First-principles data

3C-SiC, boron dopant on a silicon site, S = 1/2 defect in 3C, Q = 0, ~C_3v / HSE06 / net spin on all the B atoms 0.03 electrons / net spin on all the C atoms 0.91 electrons / net spin on all the Si atoms 0.06 electrons